Simulation summary

crystal, case, functional, remark, result
TiN(100) (clean surface), "reaction [C2H6N]* + Ru(EtCp)(NC4H4) → EtCp* + [C2H6N]Ru(NC4H4) (Ru(EtCp)(NC4H4) = (ethylcyclopentadienyl)(pyrrolyl)ruthenium) at a full inhibitor layer of bis(dimethylamino)dimethylsilane (bound by SiMe2(NMe2)2 → SiC4H12N* + C2H6N*; 1.1 per nm²), 1.78 nm² periodic slab model", optB88-vdW//r2SCAN+rVV10, "not checked against measurements; from a constrained structure, not a true saddle", ETS relative to the separated reactants 3.05 eV
"monoclinic HfO2(001) (aminated, bridging NH2: 3.8 nm⁻², bridging OH: 3.8 nm⁻²)", "reaction MoO2Cl2 → MoO2Cl* + Cl*, 1.06 nm² periodic slab, gas held at 10 Pa", transition-state theory on rev-vdW-DF2//r2SCAN+rVV10, "this method missed its lab check on sticking probabilities; a lower path may exist; the product can fall back, so it assumes a further step that takes 1 s; the slab has a lower form", "base-10 logarithm of the per-site net rate in s⁻¹ at 150 °C, assuming no competing reactions -6.1; base-10 logarithm of the per-site net rate in s⁻¹ at 250 °C, assuming no competing reactions -5.4; base-10 logarithm of the per-site net rate in s⁻¹ at 350 °C, assuming no competing reactions -6.6; base-10 logarithm of the per-site net rate in s⁻¹ at 450 °C, assuming no competing reactions -7.6"
a-SiO2 (4.1 OH/nm²), "reaction O-H* + NiCp2 → O-Ni(C5H5)* + CpH (NiCp2 = bis(cyclopentadienyl)nickel), 1.45 nm² periodic slab, gas held at 10 Pa", transition-state theory on optB88-vdW//r2SCAN+rVV10, r2SCAN+rVV10 missed its lab check on sticking probabilities; one patch of a glass that a learned potential made; the reference surface relaxed to a lower form; the slab has a lower form, log10 of the reaction probability at 250 °C -3.7
bare W(110), "reaction [C4H9S]* + ZrCp(NMe2)3 → NMe2* + [C4H9S]Zr(C5H5)(NMe2)2 (ZrCp(NMe2)3 = (cyclopentadienyl)tris(dimethylamido)zirconium) at a full inhibitor layer of butanethiol (bound by BuSH → C4H9S* + ½ H2; 6.1 per nm²), 1.48 nm² cell, gas at 10 Pa", transition-state theory on r2SCAN+rVV10, "not checked against measurements; an inhibitor lifts off the surface, over an unknown barrier; from a constrained structure, not a true saddle; with estimated vibrations", log10 of the attempt frequency for reaction from the adsorbed state in s⁻¹ at 250 °C 8.0; decadic logarithm of the rate coefficient in s⁻¹ for reaction out of the adsorbed state at 250 °C -75.3
clean (0001) facet of Ru, "bis(cyclopentadienyl)dimethylhafnium adsorbed on a full inhibitor layer of acetylacetone (enol) (bound by Hacac → C5H7O2* + ½ H2; 2.5 per nm²), 1.57 nm² periodic slab model", optB88-vdW//r2SCAN+rVV10, not checked against measurements, molecular adsorption energy (negative if bound) -1.10 eV
bare Mo(110), "reaction CoCp2 → Co(C5H5)* + C5H5* (CoCp2 = bis(cyclopentadienyl)cobalt), 1.12 nm² cell, gas at 10 Pa", transition-state theory on optB88-vdW//r2SCAN+rVV10, "r2SCAN+rVV10 missed its lab check on sticking probabilities; crowded by its periodic images; from a constrained structure, not a true saddle; the adsorbed molecule has a nearly broken bond; with estimated vibrations", decadic logarithm of the rate coefficient in s⁻¹ for reaction out of the adsorbed state at 250 °C 2.5
clean (111) facet of Cu, "reaction Ru(PhEt)(Et-chd) → Ru(PhEt)* + Et-chd* (Ru(PhEt)(Et-chd) = (1-ethyl-1,4-cyclohexadiene)(ethylbenzene)ruthenium) at a full inhibitor layer of acetic acid (bound by AcOH → C2H3O2* + ½ H2; 6.7 per nm²), 1.48 nm² periodic slab model", rev-vdW-DF2//r2SCAN+rVV10, "not checked against measurements; a surface atom is drawn up, over an unknown barrier; from a constrained structure, not a true saddle", "ETS relative to the separated reactants 2.28 eV; reaction barrier from the adsorbed state 2.78 eV; ΔETS, inhibited minus uninhibited surface, each at its best site 2.07 eV"